Simulation summary

According to r²SCAN, the (0001) surface plane of BiScTeO$_{6}$ [P$\bar{3}$1c, No. 163] has an ionization energy of 5.77 eV.
According to r²SCAN, RbSr$_{2}$La$_{2}$BiCu$_{3}$O$_{10}$ [P$\bar{1}$, No. 2] has a largest atomic moment of 0.51 μB and a magnetisation of 0.00 T.
At the HSE level, ordered CdSe$_{0.5}$S$_{0.5}$ [I4$_{1}$/amd, No. 141] shows a calculated least direct gap of 1.54 eV and a calculated band gap with spin-orbit coupling of 0.64 eV.
According to HSE, B$_{2}$CS [Pmc2$_{1}$, No. 26] has a calculated band gap of 1.84 eV.